Simulation summary

According to mBEEF, Cu10AlIn in P-62m (2/2 SL) has a density of states within about 0.4 eV of the Fermi level of 0.275 states/eV per atom.
At the r2SCAN meta-GGA level, TlCuO2 in P63/mmc shows a density of states within about 0.4 eV of the Fermi level of 0.598 states/eV per atom.